Computed values

According to r2SCAN, from the Fermi surface, L12 Cu3Au in Pm-3m has an average plasma frequency of 7.58 eV.
At the r2SCAN, from the Fermi surface level, Ti4GeN3 in P6_3/mmc, hexagonal shows an average plasma frequency of 4.33 eV.
According to r2SCAN, from the Fermi surface, Sc2InAl in Fm-3m has an average plasma frequency of 3.24 eV.
At the r2SCAN, from the Fermi surface level, TaIr4Al3 in P4/mmm, tetragonal shows an average plasma frequency of 4.83 eV.
According to r2SCAN, from the Fermi surface, Ba2IrAu in P21/m has an average plasma frequency of 2.49 eV.
According to r2SCAN, from the Fermi surface, Ba8O7 in Fm-3m, cubic has an average plasma frequency of 2.46 eV.
According to r2SCAN, from the Fermi surface, Mg2PtSi in P6_3/mmc, hexagonal has an average plasma frequency of 4.67 eV.
At the r2SCAN, from the Fermi surface level, shandite (Ni3Pb2S2) shows an average plasma frequency of 2.03 eV.
According to r2SCAN, from the Fermi surface, SrRh2B2 in I4/mmm, tetragonal has an average plasma frequency of 2.34 eV.
According to r2SCAN, from the Fermi surface, Zr4ZnSi in P4/mcc, tetragonal has an average plasma frequency of 3.25 eV.
At the r2SCAN+rVV10, from the Fermi surface level, Cu3SiTe4 in I-42m, tetragonal shows an average plasma frequency of 3.17 eV.
According to r2SCAN, from the Fermi surface, Pt3Al in P4/mbm, tetragonal has an average plasma frequency of 3.86 eV.
According to r2SCAN, from the Fermi surface, Y4ZnSi3 in Pmm2 has an average plasma frequency of 2.62 eV.
According to r2SCAN, from the Fermi surface, LiMgZr in P4/nmm, tetragonal has an average plasma frequency of 3.80 eV.
At the r2SCAN, from the Fermi surface level, ZrTe2 in P-3m1, trigonal shows an average plasma frequency of 2.33 eV.
According to r2SCAN, from the Fermi surface, CaCuP in P6_3/mmc, hexagonal has an average plasma frequency of 0.52 eV.